DFT results

Formula, Space group, System, Functional, Remark, Result
MgB2GeO6, "R-3, #148", "neutral B-site vacancy, 40 atoms per supercell", PBEsol+SOC, -, "net spin moment of the cell 3 μB; largest spin moment on one atom 0.683 μB; largest orbital moment on one atom, in size 0.006 μB"
KFeMo2O8, P-3m1, "neutral K interstitial, 36-atom cell", vdW-DF2, -, net spin moment of the cell 14 μB; largest spin moment on one atom 3.845 μB
CsAg3Br6, P1, "neutral Ag vacancy (6-fold site), 30-atom cell", TASK, "doubtful: the moment doesn't fit the electron count, so bands are partly filled on this k-mesh", net spin moment of the cell 0.827 μB; largest spin moment on one atom 0.122 μB
Ga2AlBP4, P3m1, "neutral P-on-Al antisite, 32-atom cell", HSE06, doubtful, net spin moment of the cell 0.500 μB; largest spin moment on one atom 0.055 μB
chromium silver selenide CrAg3Se4, "P-43m, #215", "Hg substituting for Ag, 1 of 12 replaced", HSE06, -, net spin moment of the cell 5.779 μB; largest spin moment on one atom 2.622 μB
kyanite (Al2SiO5), -, "Hg substituting for Al (site 2 of 4), 1 of 8 replaced", optB86b-vdW, -, net spin moment of the cell 0.999 μB; largest spin moment on one atom 0.243 μB
Cu2SrBaS2F2, "P4mm, #99", "neutral Cu-site vacancy, 32 atoms per supercell", HSE06, doubtful, net spin moment of the cell 0.000 μB; largest spin moment on one atom 0.000 μB
chalcopyrite CuBS2, -, "Ru substituting for Cu, 1 of 10 replaced", r2SCAN, -, net spin moment of the cell 1 μB; largest spin moment on one atom 0.613 μB
potassium sodium iron chloride K3NaFeCl6, "R-3c, #167", "Sr substituting for K, 1 of 12 replaced", r²SCAN+rVV10, -, net spin moment of the cell 15 μB; largest spin moment on one atom 3.470 μB
PtRb2Br2I4, "I4/mmm, #139", "S substituting for Br, 1 of 8 replaced", r2SCAN, -, net spin moment of the cell 1 μB; largest spin moment on one atom 0.548 μB
rhombohedral AlBiO3, -, "Te substituting for Al, 1 of 8 replaced", vdW-DF2, -, net spin moment of the cell 0.998 μB; largest spin moment on one atom 0.299 μB
B3PAsSb, "Cm, #8", "neutral Sb-site vacancy, 36 atoms per supercell", r²SCAN+D3(BJ), -, net spin moment of the cell 1 μB; largest spin moment on one atom 0.296 μB
8H-ZnS, P63mc, "V substituting for Zn (site 2 of 4), 1 in 24", r²SCAN+D3(BJ)-ATM, -, net spin moment of the cell 3 μB; largest spin moment on one atom 2.376 μB
zinc manganese oxide ZnMn3O7, "R-3, #148", "neutral Mn-on-Zn antisite defect, 44 atoms per supercell", r2SCAN, not the ground state, net spin moment of the cell 41 μB; largest spin moment on one atom 4.033 μB
M'-gadolinium orthotantalate, -, "Mo substituting for Ta, 12.5% Mo-doped", PBEsol, -, net spin moment of the cell 57 μB; largest spin moment on one atom 6.875 μB
β-distrontium silicate, -, "Ir substituting for Si, 1 of 4 replaced", TASK, -, net spin moment of the cell 2.997 μB; largest spin moment on one atom 1.779 μB
V2Zn3Pb3TeO14, "P321, #150", "Sb substituting for Pb, 1 of 6 replaced", r²SCAN+rVV10, -, net spin moment of the cell 1 μB; largest spin moment on one atom 0.147 μB
In5Al3As8, R3m, "Sn substituting for Al (site 1 of 3), 1 in 9", PBEsol, doubtful: it relaxed to a cell whose proportions differ from the given one's by over 8%, net spin moment of the cell 0.374 μB; largest spin moment on one atom 0.054 μB
CuBaP2O7, "P-1, #2", "Sr substituting for Ba, 1 of 4 replaced", r2SCAN, -, net spin moment of the cell 4 μB; largest spin moment on one atom 0.734 μB
alpha-cristobalite GeO2, P41212, "Ga substituting for Ge, 1 in 8", PBEsol+D3(BJ), -, net spin moment of the cell 1 μB; largest spin moment on one atom 0.166 μB
LaCuW2O8, P-1, "F substituting for O (site 7 of 8), 1 in 16", r2SCAN, -, net spin moment of the cell 1 μB; largest spin moment on one atom 0.384 μB
vacancy-ordered double perovskite rubidium hexachlorozirconate, "Fm-3m, #225", "neutral Zr-site vacancy, 36 atoms per supercell", PBEsol, doubtful: the cell isn't fully relaxed, net spin moment of the cell 4 μB; largest spin moment on one atom 0.598 μB
manganese tungsten oxide Mn3WO6, "R-3, #148", "Ta substituting for W (site 1 of 2), 1 of 4 replaced", PBEsol+SOC, not the ground state, "net spin moment of the cell 58.96 μB; largest spin moment on one atom 4.342 μB; largest orbital moment on one atom, in size 0.037 μB"
gadolinium titanate pyrochlore, -, "La substituting for Gd, 1 of 8 replaced", PBEsol, -, net spin moment of the cell 49 μB; largest spin moment on one atom 6.749 μB